Compound; Case; Functional; Remark; NQCC C_Q for ¹⁷O [MHz]
a-InGaZnO4 cooled at a rate of 3 × 10¹² K/s; O atom (bonded to 3 Ga at 1.80 to 1.97 Å), no defects, quench #1; HSE06 on r²SCAN geometries; "such values missed their lab check; a learned potential made the glass"; 5.08